Calculated properties

Hf₃GaN [Pm3̄m, cubic] by r²SCAN → volume per atom 17 Å³/atom
Ca₃Pd₇C₂ [R3̄m, rhombohedral] by r²SCAN → volume per atom 16 Å³/atom
Ru₄Pt₃ [I4/mmm, tetragonal] by r²SCAN → volume per atom 14 Å³/atom
Zr5Ru19P12 [P-62m] by PBEsol → volume per atom 14 Å³/atom